Simulation summary

Task: estimate the CCSD(T)//ωB97X-D3(BJ) result for the appearance of O⁺ from gaseous SeOF3 under electron impact (co-products: SeF3 + 2 e⁻) (remark: not checked against measurements).
Answer: thermochemical threshold at 0 K 16.20 eV

Task: estimate the TASK result for oxygen vacancy near the a-SiO2/a-InGaZnO4 interface (model 2) (interface 2, depth 4.4 Å into a-SiO2, 2 silicon neighbors) (remark: one site in one model; the same calculation in HSE06 missed its lab check).
Answer: effective correlation energy U for defect charge q = +1 -2.00 eV

Q: What does PBEsol on HSE06 geometries give for a Si-site vacancy (V_Si) in hafnium silicate in I4_1/amd (charge -3, spin 1/2, about Cs symmetry, nucleus: Hf with 8 O at 1.97 to 2.42 Å, 2.13 Å from the atom with the most spin) (remark: this charge is never the stable one)?
A: The N↑ − N↓ in the atom's Voronoi cell is -0.006 electrons.

Task: estimate the HSE06 hybrid DFT result for an interstitial Au atom (Au_i) in aluminum nitride (in the most stable geometry along its diffusion pathway) (remark: not checked against measurements).
Answer: lowest eigenvalue of the elastic dipole tensor in charge state +1, with the Fermi level at the VBM (positive for lattice expansion) 16.2 eV, elastic dipole tensor, middle principal component, q = +1, E_F at VBM, positive if the defect expands the lattice 20.1 eV and maximum principal elastic dipole, charge +1, E_F − E_VBM = 0 (positive for expansion) 39.6 eV

Q: What does HSE06 on r²SCAN geometries give for an O atom (bonded to 2 In and 2 Zn; 2.95 Å from the defect) at interstitial H (charge -1; as H on metal; nearest metals Zn at 1.7 Å, In at 1.8 Å, Zn at 3.0 Å, In at 3.2 Å and In at 3.3 Å) in a-In-Zn-O (cation ratio In:Zn = 2:1) (remark: such values missed their lab check; a learned potential made the glass; usually not the lowest form at this charge; the sign means little, as η is near 1)?
A: The ¹⁷O NMR quadrupolar coupling parameter C_Q is -1.70 MHz.

Q: What does HSE06 hybrid DFT give for a Si atom (bonded to 4 O at 1.60 to 1.63 Å; 6.2 Å into the amorphous SiO2 from the interface) in a stack of nitrided SiO2 on Si0.75Ge0.25(110) strained to Si (remark: one small model of the interface)?
A: The ground-state intrinsic atomic orbital (IAO) charge on the silicon atom is 1.85 e.

Task: estimate the LAK on r²SCAN geometries result for an O atom (neighbours Zn at 1.91 Å (which has 3 O), Zn at 1.96 Å (4 O), Zn at 1.98 Å (4 O), Zn at 2.02 Å (4 O); 2.9 Å from the defect) at an O vacancy (charge +2; the missing O was bonded to 1 In, 1 Ga and 1 Zn; nearest metals In at 2.2 Å, Zn at 2.3 Å, Ga at 2.8 Å, Zn at 3.1 Å and Zn at 3.4 Å) in amorphous In-Ga-Zn oxide (In:Ga:Zn = 1:1:4) (remark: such values missed their lab check; a learned potential made the glass; the sign means little, as η is near 1).
Answer: ¹⁷O NMR quadrupolar coupling parameter C_Q -1.17 MHz and asymmetry parameter η of the electric field gradient tensor 0.90

Q: What does PBE0-D3(BJ)//ωB97X-D3(BJ) give for the gas-phase dissociative electron attachment e⁻ + HfCl3(dmp) → HfCl2(dmp)⁻ + Cl (dmp: 3-dimethylaminopropyl) (remark: not checked against measurements)?
A: The thermochemical threshold at 0 K is 4.86 eV.